Al₃CuNb₂ (P6₃/mmc, #194) | HISS | c33 367.8 GPa | c44 127.2 GPa | Voigt-Reuss-Hill Poisson ratio ν_VRH 0.192
C₂GaSeTi₄ (P6̄m2, #187) | GGA-PBEsol | c33 297.5 GPa | c44 128.9 GPa | Voigt-Reuss-Hill Poisson ratio ν_VRH 0.190 | longitudinal wave speed c_L in a polycrystal 7.538 km s⁻¹ | aggregate shear-wave velocity V_S 4.662 km s⁻¹ | elastic-constant Debye temperature T_D 647.5 K
ordered In₀.₅Ga₀.₅F₃ (R3̄, #148) | GGA-PBEsol | c33 87.85 GPa | c44 48.73 GPa | Voigt-Reuss-Hill Poisson ratio ν_VRH 0.079 | longitudinal wave speed c_L in a polycrystal 3.769 km s⁻¹ | aggregate shear-wave velocity V_S 2.549 km s⁻¹ | elastic-constant Debye temperature T_D 349.4 K
Ag₂CaZn₂ (I4/mmm, #139) | GGA-PBEsol | c33 103.6 GPa | c44 27.01 GPa | Voigt-Reuss-Hill Poisson ratio ν_VRH 0.374 | longitudinal wave speed c_L in a polycrystal 3.741 km s⁻¹ | aggregate shear-wave velocity V_S 1.680 km s⁻¹ | elastic-constant Debye temperature T_D 209.9 K
Ga₂HfNb₂ (P4/mbm, #127) | GGA-PBEsol | c33 261.3 GPa | c44 125.7 GPa | Voigt-Reuss-Hill Poisson ratio ν_VRH 0.233 | longitudinal wave speed c_L in a polycrystal 5.578 km s⁻¹ | aggregate shear-wave velocity V_S 3.291 km s⁻¹ | elastic-constant Debye temperature T_D 421.8 K
AlGaS₃ (R3c, #161) | GGA-PBEsol | c33 171.9 GPa | c44 38.96 GPa | maximum zone-centre vibrational frequency of the computational cell 394.4 cm^-1 | Voigt-Reuss-Hill Poisson ratio ν_VRH 0.303 | longitudinal wave speed c_L in a polycrystal 6.689 km s⁻¹ | aggregate shear-wave velocity V_S 3.556 km s⁻¹
W2STe3 (P-3m1) | rVV10 | c33 52.38 GPa | c44 14.17 GPa | Voigt-Reuss-Hill Poisson ratio ν_VRH 0.226
Pt₂S₂Se₄Zr (P3m1, #156) | rVV10 | c33 40.06 GPa | c44 17.61 GPa | Voigt-Reuss-Hill Poisson ratio ν_VRH 0.247
AlMg₃Pt₂Y₃ (P6̄2m, #189) | GGA-PBEsol | c33 99.34 GPa | c44 49.67 GPa | Voigt-Reuss-Hill Poisson ratio ν_VRH 0.333 | longitudinal wave speed c_L in a polycrystal 4.277 km s⁻¹ | aggregate shear-wave velocity V_S 2.140 km s⁻¹ | elastic-constant Debye temperature T_D 257.2 K
CrV₈ (I4/mmm, #139) | GGA-PBEsol | c33 322.3 GPa | c44 19.34 GPa | Voigt-Reuss-Hill Poisson ratio ν_VRH 0.412 | longitudinal wave speed c_L in a polycrystal 6.199 km s⁻¹ | aggregate shear-wave velocity V_S 2.401 km s⁻¹ | elastic-constant Debye temperature T_D 347.2 K
Ag₆Ba₂In (P3̄m1, #164) | r²SCAN (remark: doubtful) | c33 67.61 GPa
PRh₃Y (I4mm, #107) | GGA-PBEsol | c33 271.9 GPa | c44 55.72 GPa | Voigt-Reuss-Hill Poisson ratio ν_VRH 0.357 | longitudinal wave speed c_L in a polycrystal 5.481 km s⁻¹ | aggregate shear-wave velocity V_S 2.585 km s⁻¹ | elastic-constant Debye temperature T_D 343.5 K